{"formula": "SrTiRhP₂", "sg": "I4̄m2, no. 119", "xc": "r2SCAN", "Re εr at 633 nm wavelength": 8.8, "imaginary permittivity ε″ at 633 nm": 8.8}
{"formula": "Hf₄ZnC₂Sb", "sg": "P6̄m2, no. 187", "xc": "r2SCAN", "Re εr at 633 nm wavelength": -8.9, "imaginary permittivity ε″ at 633 nm": 19}
{"formula": "Bi₂HfF₁₁", "sg": "Ibam, no. 72", "xc": "r2SCAN", "Re εr at 633 nm wavelength": 1.6, "imaginary permittivity ε″ at 633 nm": 0.72}
{"formula": "SmCu₂Sn₂", "sg": "P4/nmm, no. 129", "xc": "r2SCAN", "Re εr at 633 nm wavelength": 1.7, "imaginary permittivity ε″ at 633 nm": 23}
{"formula": "La₄AsSe₃", "sg": "Pm3̄m, no. 221", "xc": "r2SCAN+rVV10", "Re εr at 633 nm wavelength": 2.3, "imaginary permittivity ε″ at 633 nm": 2.4}
{"formula": "CaNiPN", "sg": "P4/nmm, no. 129", "xc": "r2SCAN", "Re εr at 633 nm wavelength": 4.8, "imaginary permittivity ε″ at 633 nm": 1.5}
{"formula": "FePdP6", "sg": "C2/m", "xc": "r2SCAN", "Re εr at 633 nm wavelength": 22, "imaginary permittivity ε″ at 633 nm": 15}
{"formula": "Ir₂ZrAl", "sg": "P4/mmm, no. 123", "xc": "r2SCAN", "Re εr at 633 nm wavelength": 7.4, "imaginary permittivity ε″ at 633 nm": 15}
{"formula": "MoMnIr₆", "sg": "P4/mmm, no. 123", "xc": "r2SCAN", "Re εr at 633 nm wavelength": -3.2, "imaginary permittivity ε″ at 633 nm": 52}
{"formula": "Ba₂NiPd₃Sb₄", "sg": "P4̄m2, no. 115", "xc": "r2SCAN", "Re εr at 633 nm wavelength": -3.0, "imaginary permittivity ε″ at 633 nm": 8.1}
{"formula": "LaPd₃Ga₄", "sg": "P4/mmm, no. 123", "xc": "r2SCAN", "Re εr at 633 nm wavelength": -12, "imaginary permittivity ε″ at 633 nm": 13}
{"formula": "CaPd₈Al₄", "sg": "I4/mmm, no. 139", "xc": "r2SCAN", "Re εr at 633 nm wavelength": -7.7, "imaginary permittivity ε″ at 633 nm": 14}